First-principles data

Calculations on Sc2Cr4In3C3 (space group C2/c) with DFT (r2SCAN) yield a bulk resistivity times mean free path along the axis where the product is largest of 104 ×10⁻¹⁶ Ω m².
Calculations on tetragonal Ca<sub>2</sub>AuAl<sub>7</sub> (space group P-4m2) with DFT (r2SCAN) yield a bulk resistivity times mean free path along the axis where the product is largest of 118 ×10⁻¹⁶ Ω m².
With DFT (r2SCAN), we obtain for orthorhombic YZrPt (space group Pnma) a bulk resistivity times mean free path along the axis where the product is largest of 32.3 ×10⁻¹⁶ Ω m².
Calculations on Pd6CuSb (space group P4/mmm) with DFT (r2SCAN) yield a bulk resistivity times mean free path along the axis where the product is largest of 16.1 ×10⁻¹⁶ Ω m².